First-principles data

Tl$_{\mathrm{Ga}}$ in triclinic Al$_{8}$Ga$_{2}$V [#2] (site fraction 1/6) was studied in r2SCAN+SOC (remark: doubtful: it includes the strain energy of another functional's geometry), where its substitution energy equals 1.33 eV. Ag$_{\mathrm{Rh}}$ in cubic Rh$_{3}$Ti [#221] (site fraction 1/24) was studied in DFT (LDA) (remark: doubtful: it includes the strain energy of another functional's geometry), where its substitution energy equals 1.01 eV. Zn substituting for B in SrYBS4 [P21/m] (1 in 4) was studied in PET-OMAD-S (machine-learned potential), where its substitution energy equals 0.36 eV. Within MACE-MPA-0 (machine-learned potential), P$_{\mathrm{N}}$ in tetragonal Zr$_{4}$YN$_{4}$ [#87] (site fraction 1/16) is found to have a substitution energy of 1.91 eV. Within DFT-r2SCAN, Mg$_{\mathrm{Ti}}$ (next to 1 Ti, 12 V and 3 Zr) in trigonal ordered Zr$_{0.25}$Ti$_{0.75}$V$_{2}$ [#156] (site fraction 1/9) is found to have a substitution energy of 0.45 eV. Ta substituting for In in CuInTe2 [I-42d] (1 in 8) was studied in DFT-PBEsol, where its substitution energy equals 2.33 eV. Cl substituting for Te (site 2 of 7) in W4STe7 [Cm] (1 in 14) was studied in rev-vdW-DF2 (remark: doubtful: it includes the strain energy of another functional's geometry), where its substitution energy equals -0.02 eV. Cu substituting for Au in Mg2AuGa2 [C2/m] (1 in 6) was studied in PET-OMAD-S (machine-learned potential), where its substitution energy equals 0.86 eV. K substituting for Ag (8-fold site) in Ag2CuAsO4 [P1] (1 in 10) was studied in DFT-PBEsol, where its substitution energy equals -2.88 eV. Within SevenNet-l3i5 (machine-learned potential), Si$_{\mathrm{P}}$ (next to 2 Al and 2 B) in orthorhombic Al$_{3}$BP$_{3}$As [#25] (site fraction 1/12) is found to have a substitution energy of 1.06 eV. Mn substituting for Ge (6-fold site) in Ge3N4 [I41/amd] (1 in 12) was studied in MACE-MPA-0 (machine-learned potential), where its substitution energy equals -0.20 eV. Within PET-OMat-S (machine-learned potential), Cd$_{\mathrm{Co}}$ (site 1 of 2) in rhombohedral NiCo$_{2}$FeSe$_{6}$ [#146] (site fraction 1/6) is found to have a substitution energy of 0.68 eV.